DFT results

r2SCAN run on TiMoB4 [P6/mmm, no. 191], spin-orbit: if heavy finished: logarithmic moment ω_log of the Eliashberg spectral function at the r2SCAN level, after any spin-orbit correction = 29.1 meV, London magnetic penetration depth of the defect-free crystal (r2SCAN plus any SOC correction) = 40 nm, clean-limit coherence length (r2SCAN, with any SOC correction) = 52 nm, spread of the SC gap Δ(k) over the FS (r2SCAN, incl. any SOC correction) = 59 %, λ × mean-squared phonon energy from r2SCAN (SOC correction included, if any) = 1484 meV²
PBEsol run on HfCuSi [Pnma, no. 62] finished: magnetization M = 0.00 Bohr magnetons per atom
r²SCAN+U run on CuMg4O5 [C2, no. 5] finished: max. atomic moment = 0.66 μB, μ_0M_s = 0.00 T, lowest energy among non-FM spin configurations, referenced to FM = -23 meV per magnetic atom
r2SCAN run on ZrTiN2 [R-3m, no. 166] finished: D_calc = 6.43 g/cm³, cohesive energy = 6.87 eV per atom, N(EF) = 0.39 per eV per atom
Boltzmann equation in r²SCAN run on Be2SiS4 [I-4, no. 82], temperature: 300 finished: κl,avg at T = 300 K (r²SCAN) = 34.6 W/m·K, minimum over directions of the lattice thermal conductivity κl at 300 K from r2SCAN Boltzmann transport = 31.40 W/m·K, κL,max/κL,min at 300 K (r2SCAN, BTE) = 1.15, average relative linewidth ⟨Γ/ω⟩ at 300 K from the r2SCAN phonon Boltzmann equation = 0.45 %, fractional contribution of intermode tunnelling to κph at T = 300 K from the phonon Boltzmann equation in r2SCAN = 0.25 %
r2SCAN run on BaAg4Al4 (310) surface [I422, no. 97] finished: E_surf = 0.91 J m-2
Boltzmann equation in r²SCAN run on Mg2SeS [R-3m, no. 166] finished: fractional contribution of intermode tunnelling to κph at T = 300 K from the phonon Boltzmann equation in r2SCAN = 3.80 %, κL,max/κL,min at 300 K (r2SCAN, BTE) = 1.01, minimum over directions of the lattice thermal conductivity κl at 300 K from r2SCAN Boltzmann transport = 5.33 W/m·K, average relative linewidth ⟨Γ/ω⟩ at 300 K from the r2SCAN phonon Boltzmann equation = 2.24 %, κl,avg at T = 300 K (r²SCAN) = 5.4 W/m·K
r²SCAN+rVV10, from the optical spectrum run on Y15Bi4Mg5AsSe15 [Pmm2] finished: conduction-electron plasma energy = 3.37 eV
r2SCAN run on 2H-copper gallium oxide finished: clamped-ion permittivity ε∞ computed with the r2SCAN functional = 5.47
HSE06 run on CuSbTeSe [Cmc21] finished: calculated Eg (direct) = 0.78 eV, calculated fundamental gap including spin–orbit effects = 0.58 eV, D_calc = 5.71 g/cm³, decomposition energy ΔEd (compound minus competing phases) = 36 meV/atom
r²SCAN+rVV10 run on Sn3Se4 [R-3m], (0001) surface finished: E_surf = 0.17 J m-2
HSE06 run on ThMgSbN [P4/nmm, no. 129] finished: calculated band gap = 1.23 eV